Computed values

compound	space group	case	method	remark	surface energy per unit area [J m⁻²]
GaAlNP	R3m	(11-20) surface, 10.3 Å film	PBE	doubtful: it includes the strain energy of another functional's geometry	0.08
TaVP₂(010) surface	Imm2	t_film = 9.9 Å	optB86b-vdW	doubtful: it includes the strain energy of another functional's geometry	2.97
AgAlS₂ (silver aluminum disulfide)	P3m1	(11-20) facet, t_film = 12.2 Å	PBE	doubtful: it includes the strain energy of another functional's geometry	0.32
quartz-type germanium oxide(0001) surface	-	t_film = 9.5 Å	PBE+D3(BJ)	doubtful: it includes the strain energy of another functional's geometry	1.00
ordered Zr₀.₅Ti₀.₅O₂(010) surface	P2/c	t_film = 11.0 Å	MACE-MPA-0 (machine-learned potential)	-	1.52
tetragonal yttrium oxyfluoride(100) surface	P4/nmm	t_film = 9.5 Å	r²SCAN	-	1.19
YSc₂N₃(010) surface	Immm	t_film = 4.7 Å	PBE	-	0.99
TaW₂MoN₄(11-20) surface	P3m1	t_film = 4.3 Å	r²SCAN	doubtful: it includes the strain energy of another functional's geometry	2.66
GeS	R3m	(11-20) surface, 11.3 Å film	PBE	doubtful: the cells may differ in a second way, such as a distortion that only some of them made, so their differences needn't come from the stated change	0.25
Co₂HfSi₂(100) surface	I4/mmm	t_film = 3.7 Å	MACE-MPA-0 (machine-learned potential)	-	2.35
cubic boron arsenide(110) surface	F-43m	t_film = 11.8 Å	r²SCAN+D3(BJ)	doubtful: it includes the strain energy of another functional's geometry	1.84
CSi₇(010) surface	Cm	t_film = 5.4 Å	r²SCAN	-	1.33
rock-salt yttrium mononitride(001) surface	-	t_film = 7.3 Å	PBEsol	-	1.14
HgTe (mercuric telluride)	F-43m	(110) facet, t_film = 13.8 Å	LDA	doubtful: it includes the strain energy of another functional's geometry	0.29
Ca₂Au₂Pb(100) surface	P4/mbm	t_film = 7.9 Å	PBEsol	-	0.89
rutile VO2	P42/mnm	(100) surface, 4.6 Å film	PBEsol	doubtful	0.93
Ge₃C(11-20) surface	P3m1	t_film = 9.0 Å	PBEsol	-	0.49
B1 lanthanum monoselenide(110) surface	-	t_film = 8.5 Å	r²SCAN	-	0.97
wurtzite AlN	P63mc	(10-10) surface, 5.4 Å film	MACE-MPA-0 (machine-learned potential)	-	1.91
chalcopyrite AgInS2	I-42d	(110) surface, 6.3 Å film	r²SCAN	-	0.45
Cr3Se4	C2/m	(001) surface, 11.2 Å film	PET-OMat-S (machine-learned potential)	-	1.00
wurtzite CdTe	P63mc	(11-20) surface, 9.2 Å film	LDA	doubtful: it includes the strain energy of another functional's geometry	0.30
TiCrN₂(110) surface	P4/mmm	t_film = 6.3 Å	PBE	-	1.11
TiSe (titanium monoselenide)	Pnma	(100) facet, t_film = 6.4 Å	LDA	doubtful: it includes the strain energy of another functional's geometry	1.58